crystal  symmetry  theory  result
hexagonal MnZn₁₅  P6̄m2, hexagonal  r²SCAN  plasma frequency 5.92 eV; rms Fermi velocity 9.74 ×10⁵ m/s; resistivity times mean free path 15.0 ×10⁻¹⁶ Ω m²; lowest plasma frequency 5.69 eV; highest plasma frequency 6.03 eV; resistivity times mean free path along best axis 14.1 ×10⁻¹⁶ Ω m²
orthorhombic La₃Ni  Pnma, orthorhombic  r²SCAN  states at the Fermi level 1.08 per eV per atom
orthorhombic PdPtTa  Ama2, orthorhombic  r²SCAN  calculated band gap with spin-orbit coupling 0.00 eV
tetragonal La₄Pd  I4/m, tetragonal  r²SCAN  reflectance (450 nm) 57 %; reflectance (550 nm) 64 %; reflectance (633 nm) 65 %; reflectance (650 nm) 65 %
trigonal Cl₆NpPbRb  P3̄1c, trigonal  r2SCAN+U  formation energy -2.02 eV per atom
orthorhombic AuGaSrZn₂  Imm2, orthorhombic  r²SCAN  mean Bader charge (Sr) 1.42 e; mean Bader charge (Au) -1.02 e; mean Bader charge (Zn) -0.12 e; mean Bader charge (Ga) -0.16 e
BaCuIn4  Cmcm  r²SCAN  elastic constant (C44) 21.5 GPa; elastic constant (C55) 37.6 GPa; elastic constant (C66) 23.6 GPa
monoclinic Co₃P₂Sc  C2/m, monoclinic  r²SCAN  elastic constant (C44) 135 GPa; elastic constant (C55) 117 GPa; elastic constant (C66) 132 GPa; elastic constant (C15) 12.7 GPa; elastic constant (C25) -7.2 GPa; elastic constant (C35) -12.5 GPa
rhombohedral Ba₂GeNi₂  R3̄m, rhombohedral  r2SCAN+rVV10  unscreened plasma energy of free electrons 3.46 eV; least unscreened plasma energy over polarisations 1.58 eV; lowest plasmon 9.90 eV; plasmonic quality −ε1/ε2 at 633 nm 0.02; sunlight absorbed by an opaque piece 49 %; daylight through a 10 nm film 39 %
orthorhombic BaPtZn₄  Pmma, orthorhombic  r²SCAN  formation energy -0.39 eV per atom
tetragonal Ga₄IrRu₂  I4/mmm, tetragonal  r²SCAN  electrons per atom (filled shells, Ru 4d) 7.6; band centre from the Fermi level (filled shells, Ru 4d) -2.35 eV; electrons per atom (filled shells, Ir 5d) 8.1; band centre from the Fermi level (filled shells, Ir 5d) -3.20 eV; electrons per atom (filled shells, Ga 4s) 1.0; band centre from the Fermi level (filled shells, Ga 4s) -7.63 eV
monoclinic Ca₆I₃N₂P  C2/m, monoclinic  r2SCAN+rVV10  electrons per atom (filled shells, P 3p) 5.0; band centre from the valence band top (filled shells, P 3p) -0.50 eV; electrons per atom (filled shells, N 2p) 4.9; band centre from the valence band top (filled shells, N 2p) -0.58 eV; electrons per atom (filled shells, I 5p) 5.7; band centre from the valence band top (filled shells, I 5p) -3.20 eV
monoclinic BiCl  C2/m, monoclinic  r2SCAN+rVV10  hole mass (at 13° from a) 0.21 m_e; hole mass (along b) 0.91 m_e; hole mass (at 13° from the normal to the ab plane) 1.0 m_e
triclinic Nb₃O₂₄P₆Ti  P1, triclinic  HSE  sizes of the largest moments within atomic spheres (Ti) 0.71 μB
hexagonal Mn₃RuZr₂  P6₃/mmc, hexagonal  r²SCAN  electrons per atom (filled shells, Zr 4d) 3.1; band centre from the Fermi level (filled shells, Zr 4d) -1.91 eV; electrons per atom (filled shells, Mn 3d) 5.6; band centre from the Fermi level (filled shells, Mn 3d) -2.78 eV; electrons per atom (filled shells, Ru 4d) 7.5; band centre from the Fermi level (filled shells, Ru 4d) -2.54 eV
rhombohedral InScSe₂  R3̄m, rhombohedral  r2SCAN+rVV10  elastic constant (C11) 88.4 GPa; elastic constant (C12) 23.8 GPa; elastic constant (C13) 28.9 GPa; elastic constant (C33) 90.3 GPa; elastic constant (C44) 28.6 GPa; elastic constant (C14) 11.4 GPa